{"compound": "Al₇P₂As₅", "space_group": "R3m", "system": "point defect V_{P}⁰ (site 1 of 2), 56-atom cell", "method": "r2SCAN", "mean radial displacement of the defect's first coordination shell (positive outward) [angstrom]": -0.145, "largest atomic shift in the host crystal [angstrom]": 0.477}
{"compound": "RuNiSi₂", "space_group": "P2₁", "system": "point defect Ir_{Ru}, 12.5% Ir", "method": "r2SCAN", "cell parameter a [angstrom]": 4.558, "b-axis lattice constant [angstrom]": 4.617, "c lattice constant [angstrom]": 4.568, "doped-site bond distance d_avg, averaged over the 13 nearest neighbours [angstrom]": 2.647, "atomic volume change ΔΩ/Ω0 [%]": 0.169}